Simulation summary

compound, symmetry, case, theory, Sb–Se nearest-neighbour bond length for charge 0 [angstrom], "Sb off-site displacement, q = 0 [angstrom]", Sb–Se nearest-neighbour bond length for charge -1 [angstrom], "Sb off-site displacement, q = -1 [angstrom]"
ZnMgSe2, P-4m2, "Sb substitutional on Zn, an ordered alloy", DD-RSH-CAM, 2.71, 0.80, 2.75, 0.93